(1-ethyl-1,4-cyclohexadiene)(ethylbenzene)ruthenium adsorbed on bare amorphous Al2O3 (1.11 nm² cell) was studied in r2SCAN+rVV10 (remark: crowded by its periodic images; includes a rearrangement of the surface; one patch of a glass that a learned potential made), where its shortest ruthenium–aluminum distance, from the molecule to the surface equals 2.59 Å, its maximum Ru-C bond elongation upon adsorption equals 4 % and its net charge of the adsorbed molecule by Bader charge analysis equals 0.13 e.